Calculated properties

r²SCAN+rVV10 run on BaIr2 (space group Fd-3m) finished: volume = 20.1 Å³/atom